Calculated properties

Calculations on orthorhombic ErNiGe2 (space group Immm, No. 71) with r2SCAN meta-GGA yield a worst-axis ρ0λ of 29.4 ×10⁻¹⁶ Ω m².

Calculations on monoclinic La6IrPt2Br3 (space group C2/m, No. 12) with r2SCAN+rVV10 yield a worst-axis ρ0λ of 111 ×10⁻¹⁶ Ω m².